Simulation summary

the reaction cyclo[CH2CH2CHCHCH]* → CpH* + H* on N-terminated ε-TaN(10-11) was studied in RPBE//rev-vdW-DF2 (remark: the barrier may be too low, as DFT didn't follow the whole path), where its activation barrier from the adsorbed reactant equals 0.84 eV.

Within r2SCAN+rVV10//rev-vdW-DF2, dissociation of adsorbed CH2CHC into CHCHC* and H* on Al-terminated Al3Ti(110) (remark: the same calculation in rev-vdW-DF2 missed its lab check) is found to have an activation barrier from the adsorbed reactant of 1.38 eV.

CH3CH* → CH2CH* + H* on C49 TiSi2(021) (Si-terminated, a < c < b setting) was studied in rev-vdW-DF2 (remark: this method missed its lab check), where its activation barrier from the adsorbed reactant equals 0.58 eV.

Within rev-vdW-DF2, the carbon-depositing step CCHCH2CC* → CCH2CHC* + C* on the (111) face of iridium (remark: this method missed its lab check) is found to have an activation barrier from the adsorbed reactant of 1.22 eV.

CH3NHC* dissociation to CH3NC* + H* at the (111) surface of rhodium was studied in r2SCAN+rVV10//rev-vdW-DF2 (remark: the same calculation in rev-vdW-DF2 missed its lab check; the slab's lower magnetic state isn't used), where its activation barrier from the adsorbed reactant equals 1.32 eV.

the reaction Al(acac)Cl2* → AlCl2* + acac* on Al/Ir-terminated IrAl(110) (acac: acetylacetonate) was studied in rev-vdW-DF2 (remark: this method missed its lab check), where its activation barrier from the adsorbed reactant equals 0.97 eV and its energy of the transition state relative to the gas-phase reactant equals -0.84 eV.

the reaction Mo(C6H6)2* → Mo(cyclo[CCHCHCHCHCH])(C6H6)* + H* on Mo(110) precovered with 1.7 C6H6 per nm² (1.75 nm² cell) was studied in optB88-vdW//rev-vdW-DF2 (remark: the same calculation in rev-vdW-DF2 missed its lab check on clean surfaces' barriers), where its activation barrier from the adsorbed reactant equals 0.74 eV and its energy of the transition state less that on the clean surface, both relative to the gas equals 0.53 eV.

SiF3CH3* → CH3* + SiF3* on the Si-terminated (10-11) surface of hexagonal MoSi2 was studied in rev-vdW-DF2 (remark: this method missed its lab check), where its activation barrier from the adsorbed reactant equals 1.93 eV and its energy of the transition state relative to the gas-phase reactant equals 1.62 eV.

the reaction SiI2* → SiI* + I* on Co/Si-terminated CoSi(100) was studied in RPBE//rev-vdW-DF2, where its activation barrier from the adsorbed reactant equals 0.17 eV and its energy of the transition state relative to the gas-phase reactant equals -2.22 eV.

Within r2SCAN+rVV10//rev-vdW-DF2, the H-elimination step cyclo[C(CCH3)CCCHCH]* → cyclo[C(CCH2)CCCHCH]* + H* on a NiSi(111) slab with Ni/Si termination (remark: the same calculation in rev-vdW-DF2 missed its lab check) is found to have an activation barrier from the adsorbed reactant of 0.94 eV.

CF3CCHC(CF2)O(a) → CF2CCHC(CF2)O(a) + F(a) on the Al-terminated (001) face of θ-CuAl2 was studied in r2SCAN+rVV10//rev-vdW-DF2 (remark: the same calculation in rev-vdW-DF2 missed its lab check; the barrier may be far too high, as the path may not begin at the reactant's lowest pose), where its activation barrier from the adsorbed reactant equals 0.65 eV.

AlHF2* dissociation to AlF2* + H* at the (0001) surface of ruthenium was studied in optB88-vdW//rev-vdW-DF2 (remark: the same calculation in rev-vdW-DF2 missed its lab check), where its activation barrier from the adsorbed reactant equals 0.08 eV and its energy of the transition state relative to the gas-phase reactant equals -2.27 eV.